Formula	Symmetry	System	Method	Remark	Result
wurtzite GaN	P63mc	Ca on Ga's site next to P on N's site, net spin 1 μB at charge +2 and 0 μB at charge +1, in a metastable form at charge +2	HSE06 hybrid DFT	it has rearranged away from the named sites; one charge is never the lowest (negative U); such barriers missed their lab check, and real ones can be far lower	classical electron capture barrier at charge +2 from the configuration coordinate diagram 1.33 eV; Marcus electron-capture barrier, q = +2 2.30 eV; hole capture barrier E_b (classical, CCD, initial charge state q = +1) 0.14 eV; Marcus activation energy for hole capture by the defect in charge state +1 0.14 eV
zircon-type HfO4Si	-	Hf-site Ni (Ni_Hf), net spin 2 μB at charge -2 and 1 μB at charge -3	HISS	the carrier changes its orbital on the way; such barriers missed their lab check, and real ones can be far lower	classical electron capture barrier at charge -2 from the configuration coordinate diagram 0.02 eV; Marcus electron-capture barrier, q = -2 0.01 eV
sinoite (N2OSi2)	-	Si-site Sb (Sb_Si), net spin 0 μB at charge -1 and 1 μB at charge -2	r2SCAN meta-GGA	one charge is never the lowest (negative U); the same atoms are lower as another defect; such barriers missed their lab check, and real ones can be far lower	classical electron capture barrier at charge -1 from the configuration coordinate diagram 0.27 eV; Marcus electron-capture barrier, q = -1 0.17 eV; Marcus activation energy for hole capture by the defect in charge state -2 2.00 eV
anatase TiO2	I41/amd	Fe on Ti's site, net spin 4 μB at charge 0 and 5 μB at charge -1	HISS	the host also self-traps holes; from an extrapolated curve; such barriers missed their lab check, and real ones can be far lower	hole capture barrier E_b (classical, CCD, initial charge state q = -1) 0.00 eV